Computed values

Compound & Symmetry & Case & Method & Remark & E$_{f}$ [eV atom⁻¹] \\
\hline
Ga$_{4}$N$_{3}$P & Cm, No. 8 & - & HSE06 hybrid DFT & doubtful: it includes the strain energy of another functional's geometry & -0.34 \\
Y$_{4}$BSeS$_{2}$ & Imma, No. 74 & Imma order with 46% unlike pairs & GGA-PBEsol & - & -1.65 \\
YAlSi$_{2}$ & P$\bar{3}$m1, No. 164 & - & GGA-PBEsol & - & -0.50 \\
SrLu$_{2}$HfO$_{6}$ & R$\bar{3}$, No. 148 & - & HSE06 hybrid DFT & - & -3.49 \\
CdMg$_{4}$S$_{2}$Se$_{3}$ & Imm2, No. 44 & - & r2SCAN meta-GGA & - & -1.38 \\
HfNb2Sn & P21/m & - & PET-OMat-S (machine-learned potential) & - & -0.18 \\
Hf$_{3}$Sn & Cmcm, No. 63 & - & LAK & doubtful: it includes the strain energy of another functional's geometry & -0.13 \\
C20H12I2N4O4 & Cc & - & r2SCAN+D3(BJ) & - & -0.15 \\
Ti$_{5}$Pb & Cmmm, No. 65 & - & GGA-PBEsol & - & -0.08 \\
RhNiCu$_{2}$Al$_{4}$ & Immm, No. 71 & - & GGA-PBEsol & - & -0.56 \\
Au$_{2}$Pt$_{7}$ & P$\bar{3}$1m, No. 162 & - & AM05 & - & 0.05 \\
Zr$_{2}$Nb$_{3}$CrN$_{6}$ & P3m1, No. 156 & - & GGA-PBEsol & - & -1.30 \\
BaLa$_{2}$CdS$_{5}$ & I4/mcm, No. 140 & - & r2SCAN meta-GGA & - & -2.10 \\
PtCu$_{5}$Al$_{4}$ & P3m1, No. 156 & - & HSE06 hybrid DFT & - & -0.07 \\
RbYIn2I6 & R3 & - & r2SCAN meta-GGA & - & -1.34 \\
LiCa$_{5}$Cd$_{5}$Sn & Imm2, No. 44 & - & MACE-MPA-0 (machine-learned potential) & - & -0.38 \\